{"formula": "PbSn3S2Se2", "case": "freestanding sheet", "xc": "r2SCAN", "remark": "doubtful: it includes the strain energy of another functional's geometry", "ΔE_mix vs. isostructural 2D Sn2SSe and 2D Pb2SSe [meV per atom]": 3.430}